Computed values

compound & case & method & remark & result \\
\hline
the reaction Ru(C6H6)(chd)* → Ru(cyclo[CCHCHCHCHCH])(chd)* + H* on Ru(0001) precovered with 1.3 C6H6 per nm² & 1.59 nm² cell, chd: 1,3-cyclohexadiene & harmonic transition-state theory on RPBE//rev-vdW-DF2 & the barrier may be too high, as the path starts above the reactants' lowest state; any barrier to entering the layer is left out & log10 of the reactive sticking coefficient at 300 °C, neglecting site blocking by the layer -15.0 \\
reaction MoH2Cp2* → MoHCp2* + H* on Mo(110) precovered with 1.1 (Cp) per nm² & in-plane cell area 1.75 nm² & harmonic transition-state theory on r²SCAN+rVV10//rev-vdW-DF2 & the same calculation in rev-vdW-DF2 missed its lab check on clean surfaces' barriers; the barrier may be far too high, as the path may not begin at the reactant's lowest pose; only an estimate, as no saddle converged; may be too fast, as any rise to the separated fragments isn't counted & log10 of the reactive sticking coefficient at 300 °C, neglecting site blocking by the layer 0.0 \\
elementary step HCOOH* → HCOO* + H* on Rh(111) precovered with 1.9 cyclopentadienyl groups per nm² & in-plane cell area 1.57 nm² & harmonic transition-state theory on rev-vdW-DF2 & this method missed its lab check on clean surfaces' barriers; any barrier to entering the layer is left out & log10 of the reactive sticking coefficient at 300 °C, neglecting site blocking by the layer 0.0 \\
reaction Ir(acac)3* → Ir(CH3C(O)CC(CH3)O)(acac)2* + H* on Ir(111) precovered with 3.7 NH per nm² & 1.61 nm² cell, acac: acetylacetonate & harmonic transition-state theory on optB88-vdW//rev-vdW-DF2 & the same calculation in rev-vdW-DF2 missed its lab check on clean surfaces' barriers; the layer rearranges into a higher form than its reference, and a lower one may exist; the search may have missed a lower arrangement of the layer; any barrier to entering the layer is left out; may be too fast, as any rise to the separated fragments isn't counted & log10 of the reactive sticking coefficient at 300 °C, neglecting site blocking by the layer -3.4 \\
reaction Cu(hfac)(vtms)* → Cu(vtms)* + hfac* on Al-terminated θ-CuAl2(001) precovered with 21.9 Cu per nm² & 1.83 nm² cell, hfac: hexafluoroacetylacetonate, vtms: vinyltrimethylsilane, SiC5H12 & harmonic transition-state theory on rev-vdW-DF2 & this method missed its lab check on clean surfaces' barriers; the saddle has no imaginary mode on a rigid slab; the surface itself rearranges; counts from the reactant's rearranged layer; the layer is metastable; may be too fast, as any rise to the separated fragments isn't counted & log10 of the fraction of gas-phase collisions with the surface that lead to reaction at 300 °C 0.0 \\
fragmentation of adsorbed SiH$_3$Cl into adsorbed SiH$_2$Cl and one hydrogen adatom on the Si-terminated (112) face of tetragonal MoSi$_2$ with silicon predeposited at an areal density of 16.9 atoms/nm² & in-plane cell area 1.24 nm² & harmonic transition-state theory on rev-vdW-DF2 & this method missed its lab check on clean surfaces' barriers; the layer has a lower arrangement that the search missed; the surface itself rearranges; counts from the reactant's rearranged layer & log10 of the fraction of gas-phase collisions with the surface that lead to reaction at 300 °C -2.7 \\
the reaction HCN* → CN* + H* on Al/Ni-terminated NiAl(110) precovered with 7.5 Al(CH3) per nm² & 0.94 nm² cell & harmonic transition-state theory on r²SCAN+rVV10//rev-vdW-DF2 & the same calculation in rev-vdW-DF2 missed its lab check on clean surfaces' barriers; the barrier may be too high, as the path starts above the reactants' lowest state; the saddle has no imaginary mode on a rigid slab; the layer rearranges into a higher form than its reference, and a lower one may exist; may be too fast, as any rise to the separated fragments isn't counted & log10 of the reactive sticking coefficient at 300 °C, neglecting site blocking by the layer -15.2 \\